## amorphous SiO2 of ordinary density, built by bond switching, one triplet O2 molecule
transition-state theory on rev-vdW-DF2 on r²SCAN+rVV10 geometries results
remark: the same calculation in r2SCAN+rVV10 missed its lab check on average over such films; the glass is a bond-switching model; the search can miss sites where the gas takes an electron or reacts; uncertain by an order of magnitude or more; this model of silica is too open, and so too permeable
log10 of the permeation coefficient in mol/(m·s·Pa) (low-pressure limit, 25 °C, median of 5 cells): -26.0
log10 of the permeation coefficient in mol/(m·s·Pa) (low-pressure limit, 200 °C, median of 5 cells): -22.1
log10 of the permeation coefficient in mol/(m·s·Pa) (low-pressure limit, 400 °C, median of 5 cells): -20.0
log10 of the permeation coefficient in mol/(m·s·Pa) (low-pressure limit, 900 °C, median of 5 cells): -17.8